{"compound": "amorphous InGaZnO4 (cooled at 270 K/ps)", "system": "O atom (bonded to 2 In, 1 Ga and 1 Zn; to 2 In and 1 Zn without the defect; 2.43 Å from the defect) at interstitial H (charge -1; as H on metal; nearest metals Zn at 1.7 Å, In at 2.0 Å, Zn at 2.1 Å, Ga at 2.7 Å and Ga at 3.4 Å)", "method": "LAK on r2SCAN geometries", "remark": "such values missed their lab check; a learned potential made the glass; usually not the lowest form at this charge", "nuclear quadrupole coupling constant C_Q of ¹⁷O [MHz]": -0.94}